Calculated properties

Co2SbTe2 (space group P63/mmc) was studied in r2SCAN+rVV10, where its permittivity at 633 nm (ε1) equals -0.31 and its permittivity at 633 nm (ε2) equals 14.